Within r2SCAN, Mg2Ta3Mo2Si2N10 (R3m) (remark: the magnetic order is undecided) is found to have a magnetic moment of 0.03 μB per atom.

Within r2SCAN, TaInF6 (P2/c) is found to have a magnetic moment of 0.00 μB per atom.

CaY4Sb4Te (P4/nmm) was studied in r2SCAN, where its magnetic moment equals 0.00 μB per atom.

Mg3W2O10 (C2/c) was studied in r2SCAN+U, where its magnetic moment equals 0.00 μB per atom.

Mo2ZrO6 (P2_1/c) was studied in r2SCAN, where its magnetic moment equals 0.00 μB per atom.

Within r2SCAN+U, Fe11Li7O20 (C2/m) (remark: the magnetic order is undecided) is found to have a magnetic moment of 0.39 μB per atom.

Sc15KB24 (P-62m) was studied in r2SCAN+rVV10, where its magnetic moment equals 0.00 μB per atom.

ThSc8Ca3O16 (Pmn2_1) was studied in r2SCAN, where its magnetic moment equals 0.00 μB per atom.

Within HSEsol, forsterite (Mg2SiO4) is found to have a magnetic moment of 0.00 μB per atom.

Within r2SCAN, ScRb3As2 (Ibam) is found to have a magnetic moment of 0.00 μB per atom.

MgRb4Cl6 (R-3c) was studied in r2SCAN+rVV10, where its magnetic moment equals 0.00 μB per atom.

Within r2SCAN, CuLi2SbS4 (I-42m) is found to have a magnetic moment of 0.00 μB per atom.

VPdCuO6 (P2_1/m) was studied in r2SCAN, where its magnetic moment equals 0.00 μB per atom.

Cd2Li2PCl3 (P-4m2) was studied in r2SCAN+rVV10, where its magnetic moment equals 0.00 μB per atom.

Within r2SCAN+rVV10, Rh14CsTe2 (P4/mmm) is found to have a magnetic moment of 0.00 μB per atom.

VS2 (P-3m1) was studied in rev-vdW-DF2, where its magnetic moment equals 0.00 μB per atom.

AlInZn4As2Se4 (C2) was studied in r2SCAN, where its magnetic moment equals 0.00 μB per atom.

Within r2SCAN, Ti4Co7Si4 (P42/nmc) is found to have a magnetic moment of 0.33 μB per atom.

W2TiHfC4 (P6_3mc) was studied in r2SCAN, where its magnetic moment equals 0.00 μB per atom.

Co2Ni3O6 (C2/m) was studied in r2SCAN+U, where its magnetic moment equals 0.00 μB per atom.

NpB2C (R-3m) was studied in r2SCAN, where its magnetic moment equals 0.00 μB per atom.

Within r2SCAN, NbZrBa2O6 (P-3) is found to have a magnetic moment of 0.00 μB per atom.

Within r2SCAN+rVV10, Ca3SrSe4 (P6_3mc) is found to have a magnetic moment of 0.00 μB per atom.

Y5Ni10Ir2 (Imm2) was studied in r2SCAN, where its magnetic moment equals 0.00 μB per atom.

Ti2MnO6 (Pnnm) was studied in r2SCAN+U, where its magnetic moment equals 0.00 μB per atom.

CaLi2S2 (P-3m1) was studied in r2SCAN+rVV10, where its magnetic moment equals 0.00 μB per atom.

Nb4SrC4 (I4/m) was studied in r2SCAN, where its magnetic moment equals 0.00 μB per atom.

Within r2SCAN, CuYBaSe3 (P2_1/m) is found to have a magnetic moment of 0.00 μB per atom.

Within r2SCAN, PtCoP (Pmn2_1) is found to have a magnetic moment of 0.00 μB per atom.

Sn3Ag2PtNa3 (Cmc2_1) was studied in r2SCAN, where its magnetic moment equals 0.00 μB per atom.

PtBa2Se (P6_3/mmc) was studied in r2SCAN+rVV10, where its magnetic moment equals 0.00 μB per atom.

Al7Gd7CaSiO24 (P1) was studied in r2SCAN (remark: the magnetic order is undecided), where its magnetic moment equals 0.17 μB per atom.